First-principles data

an adlayer of Me-amd on Ru(10-15), 1.69 nm² cell, Me-amd: N,N'-dimethylacetamidinate; RPBE//rev-vdW-DF2 (remark: not checked against measurements); mean formation energy per adsorbate (4.1 per nm², against CH4(g), NH3(g) and H2(g)) 5.90 eV
adsorption layer of SiH<sub>3</sub> on the (210) facet of HfSi (silicon termination, cell edges b < c < a), surface cell area 1.07 nm²; r²SCAN+rVV10//rev-vdW-DF2 (remark: not checked against measurements); mean formation energy per adsorbate (6.5 per nm², against SiH4(g) and H2(g)) -0.71 eV; mean formation energy per adsorbate (8.4 per nm², against SiH4(g) and H2(g)) -0.38 eV
Si-terminated PtSi(011) bearing a CH<sub>3</sub>C adlayer (axes b < a < c), surface cell area 1.58 nm²; optB88-vdW//rev-vdW-DF2 (remark: not checked against measurements); mean formation energy per adsorbate (0.6 per nm², against CH4(g) and H2(g)) 2.39 eV
CoAl(110) with a mixed Al/Co surface termination, covered by an acac adlayer, 0.91 nm² cell, acac: acetylacetonate; optB88-vdW//rev-vdW-DF2 (remark: not checked against measurements; the surface itself rearranges); mean formation energy per adsorbate (3.3 per nm², against CH4(g), H2O(g) and H2(g)) 3.57 eV
layer of adsorbed C5H5 on a Rh(211) slab, surface cell area 1.78 nm²; rev-vdW-DF2 (remark: not checked against measurements); mean formation energy per adsorbate (3.9 per nm², against CH4(g) and H2(g)) 4.42 eV; mean formation energy per adsorbate (4.5 per nm², against CH4(g) and H2(g)) 4.72 eV
adlayer of atomic N on Si-terminated IrSi(011) (axes b < a < c), surface cell area 1.57 nm²; RPBE//rev-vdW-DF2 (remark: not checked against measurements); mean formation energy per adsorbate (0.6 per nm², against N2(g)) 1.12 eV
adlayer of dmap on Ni(111), 1.32 nm² cell, dmap: 1-dimethylamino-2-propoxide; optB88-vdW//rev-vdW-DF2 (remark: not checked against measurements; a forced packing, past saturation); mean formation energy per adsorbate (4.5 per nm², against CH4(g), H2O(g), NH3(g) and H2(g)) 4.13 eV
HCOO(ads) on Co(0001), surface cell area 0.85 nm²; rev-vdW-DF2 (remark: not checked against measurements); mean formation energy per adsorbate (8.2 per nm², against H2O(g), CH4(g) and H2(g)) 1.19 eV; mean formation energy per adsorbate (9.4 per nm², against H2O(g), CH4(g) and H2(g)) 1.46 eV; mean formation energy per adsorbate (10.6 per nm², against H2O(g), CH4(g) and H2(g)) 1.70 eV